Calculated properties

1. C2/m AlNbO4(001) on Pnma MoO3(100): r2SCAN+rVV10 interfacial work of separation 0.29 J/m2, shortest film–substrate distance 2.38 Å, interface dipole Δ 0.32 eV
2. BaTiF₆(01-12) [R-3m]/AlF₃(01-12) [R-3c]: r2SCAN+rVV10 interfacial work of separation 1.31 J/m2, shortest film–substrate distance 1.77 Å, interface dipole Δ -2.76 eV